Compound & Space group & Functional & d$_{h}$ [pC/N] & Algebraically smallest principal piezoelectric strain constant under a polar-axis field [pC/N] & Maximum shear-mode piezoelectric charge coefficient [pC/N] & max. thickness-shear k² [%] \\
\hline
RbNa2PO4 & Pna21 & DFT (r2SCAN) & 0.9 & -3.9 & 25.0 & 11.6 \\